Computed values

## In₄KCl₅ (Immm, No. 71)
r2SCAN+rVV10 results
mass per unit volume: 3.59 g cm⁻³
energy relative to competing phases: 94 meV atom⁻¹
cohesive energy: 3.00 eV atom⁻¹

## tetradymite-type Hf2PTe2 (R-3m)
r2SCAN results
mass per unit volume: 8.32 g cm⁻³
energy relative to competing phases: -1 meV atom⁻¹
cohesive energy: 5.30 eV atom⁻¹
DOS at the Fermi level: 0.29 per eV per atom

## CoLi₂F₄ (Cmmm, No. 65)
r2SCAN+rVV10 results
mass per unit volume: 3.48 g cm⁻³
energy relative to competing phases: 85 meV atom⁻¹
cohesive energy: 4.40 eV atom⁻¹

## In₂NiBa₇ (Imm2, No. 44)
r2SCAN results
mass per unit volume: 4.06 g cm⁻³
energy relative to competing phases: 114 meV atom⁻¹
cohesive energy: 2.54 eV atom⁻¹
DOS at the Fermi level: 0.78 per eV per atom

## Al₂ZnCo (P4₂/mnm, No. 136)
PBE results
mass per unit volume: 4.85 g cm⁻³
energy relative to competing phases: 34 meV atom⁻¹
cohesive energy: 3.58 eV atom⁻¹
DOS at the Fermi level: 0.22 per eV per atom

## Zn₃Na₂Te₄ (Ibam, No. 72)
r2SCAN+rVV10 results
mass per unit volume: 4.86 g cm⁻³
energy relative to competing phases: 89 meV atom⁻¹
cohesive energy: 2.56 eV atom⁻¹

## Fe₂Ti (I4/mmm, No. 139)
r2SCAN results
mass per unit volume: 6.71 g cm⁻³
energy relative to competing phases: 101 meV atom⁻¹
cohesive energy: 4.79 eV atom⁻¹
DOS at the Fermi level: 0.82 per eV per atom

## OsW₂Ti (F-43m, No. 216)
PBE results
mass per unit volume: 16.24 g cm⁻³
energy relative to competing phases: 127 meV atom⁻¹
cohesive energy: 7.84 eV atom⁻¹
DOS at the Fermi level: 0.34 per eV per atom

## Bi₂MgBaK₂ (Pmc2₁, No. 26)
r2SCAN+rVV10 results
mass per unit volume: 4.90 g cm⁻³
energy relative to competing phases: 11 meV atom⁻¹
cohesive energy: 2.60 eV atom⁻¹

## Na2GeWO6 (P21/c)
r2SCAN results
mass per unit volume: 6.33 g cm⁻³
energy relative to competing phases: 55 meV atom⁻¹
cohesive energy: 5.23 eV atom⁻¹

## CdGeP₂ chalcopyrite
r2SCAN results
mass per unit volume: 4.57 g cm⁻³
energy relative to competing phases: -19 meV atom⁻¹
cohesive energy: 3.10 eV atom⁻¹
experiment: density 4.48 g/cm³ (chalcopyrite)

## vacancy-ordered double perovskite Rb₂TeBr₆
r2SCAN results
mass per unit volume: 4.02 g cm⁻³
energy relative to competing phases: -72 meV atom⁻¹
cohesive energy: 2.49 eV atom⁻¹

## chalcopyrite MgGeP₂
r2SCAN results
mass per unit volume: 2.99 g cm⁻³
energy relative to competing phases: 4 meV atom⁻¹
cohesive energy: 3.49 eV atom⁻¹
experiment: MgGeP2 (sphalerite, F-43m): density 2.92 g/cm³ (298 K, X-ray)

## AgTe3 (Im-3m)
rev-vdW-DF2 results
mass per unit volume: 7.16 g cm⁻³
energy relative to competing phases: 11 meV atom⁻¹
DOS at the Fermi level: 0.64 per eV per atom

## MgK₆Si₈ (Pnnm, No. 58)
r2SCAN results
mass per unit volume: 1.71 g cm⁻³
energy relative to competing phases: 38 meV atom⁻¹
cohesive energy: 3.04 eV atom⁻¹

## NiBr₂ (R-3m, No. 166)
r2SCAN+rVV10 results
mass per unit volume: 5.19 g cm⁻³
energy relative to competing phases: -312 meV atom⁻¹
cohesive energy: 3.32 eV atom⁻¹
experiment: density 5.098 g/cm³ (trigonal), cohesive energy 2.96 eV per atom (heats of formation)

## HfOBr₂ (P6₃/mmc, No. 194)
r2SCAN+rVV10 results
mass per unit volume: 7.19 g cm⁻³
energy relative to competing phases: 137 meV atom⁻¹
cohesive energy: 5.42 eV atom⁻¹

## Mn₇Rb₂Se₈ (C2, No. 5)
r2SCAN+rVV10 results
mass per unit volume: 4.05 g cm⁻³
energy relative to competing phases: 39 meV atom⁻¹
cohesive energy: 3.83 eV atom⁻¹

## Cr₂Te₃ (Ia-3, No. 206)
r2SCAN results
mass per unit volume: 6.12 g cm⁻³
energy relative to competing phases: 81 meV atom⁻¹
cohesive energy: 3.13 eV atom⁻¹
DOS at the Fermi level: 0.21 per eV per atom
experiment: Cr2Te3 (P-31c): density 7 g/cm³

## NiMn2Cr2Se6 (R-3)
r2SCAN results
mass per unit volume: 5.74 g cm⁻³
energy relative to competing phases: 33 meV atom⁻¹
cohesive energy: 3.79 eV atom⁻¹

## RbLaO2 (R-3m)
r2SCAN results
mass per unit volume: 5.38 g cm⁻³
energy relative to competing phases: -117 meV atom⁻¹
cohesive energy: 5.42 eV atom⁻¹

## AgBS3 (P21/c)
PBEsol results
mass per unit volume: 3.77 g cm⁻³

## ZrTiBe4 (F-43m), no spin
r2SCAN results
mass per unit volume: 4.04 g cm⁻³
cohesive energy: 4.39 eV atom⁻¹
DOS at the Fermi level: 0.97 per eV per atom

## P₂S₂ (P2₁/m, No. 11)
r2SCAN+D4 results
mass per unit volume: 2.15 g cm⁻³
experiment: P2S2 (α, C2/c): density 2.26 g/cm³

## Ir₂CoCaB₂ (Cmmm, No. 65)
r2SCAN results
mass per unit volume: 11.27 g cm⁻³
energy relative to competing phases: 118 meV atom⁻¹
cohesive energy: 6.10 eV atom⁻¹
DOS at the Fermi level: 0.28 per eV per atom

## HoAu4 (I4/m)
PBE results
mass per unit volume: 16.34 g cm⁻³
energy relative to competing phases: -16 meV atom⁻¹
DOS at the Fermi level: 0.31 per eV per atom

## Sn₂AlNa (C222₁, No. 20)
PBE results
mass per unit volume: 4.22 g cm⁻³
energy relative to competing phases: 4 meV atom⁻¹
cohesive energy: 2.82 eV atom⁻¹

## V2H (P42)
r2SCAN results
mass per unit volume: 5.87 g cm⁻³
cohesive energy: 4.02 eV atom⁻¹
DOS at the Fermi level: 0.83 per eV per atom

## Tl₂HgMg₃ (P6₃/mmc, No. 194)
r2SCAN results
mass per unit volume: 8.01 g cm⁻³
energy relative to competing phases: 43 meV atom⁻¹
cohesive energy: 1.71 eV atom⁻¹
DOS at the Fermi level: 0.32 per eV per atom

## TaVC2 (P4/mmm)
r2SCAN results
mass per unit volume: 10.35 g cm⁻³
energy relative to competing phases: 66 meV atom⁻¹
DOS at the Fermi level: 0.34 per eV per atom

## Pt₄Ac₃Ge₄ (Immm, No. 71)
r2SCAN results
mass per unit volume: 11.63 g cm⁻³
energy relative to competing phases: 30 meV atom⁻¹
cohesive energy: 5.50 eV atom⁻¹
DOS at the Fermi level: 0.58 per eV per atom

## VMnO₃F₃ (R3, No. 146)
r2SCAN+U results
mass per unit volume: 3.98 g cm⁻³
energy relative to competing phases: 34 meV atom⁻¹